With LDA, we obtain for Ba3SrZn2As2Sb2 [Pm] an average volume per atom of 31.5 Å³ per atom.

With HSE06, we obtain for cubic calcium metasilicate perovskite [#221] a calculated lowest direct band-gap energy E_dir of 6.915 eV.

Calculations on rubidium tetrachlorozincate [#139] with LDA yield a CBM effective mass of 0.50 m_e.

Calculations on RbCuS [I4/mmm] (started as I4/mmm) with r2SCAN yield a unit-cell edge length a of 10.89 Å, a c-axis lattice parameter of 6.644 Å, a calculated density of 3.053 g/cm3, a mean NN distance of 2.521 Å and a minimum nearest-neighbour distance for Cu of 2.131 Å.